First-principles data

| Crystal | Space group | Case | Theory | Remark | Critical stress σ<sub>c</sub> for rigid cleavage, estimated at the r²SCAN peak-stress opening [GPa] |
|---|---|---|---|---|---|
| cubic indium(III) antimonide (InSb) | #216 | cleavage fracture on (111) planes, interlayer spacing 2.84 Å at the cut, In termination on one face and Sb on the other | PBEsol on rescaled r2SCAN geometries | not checked against measurements | 9.46 |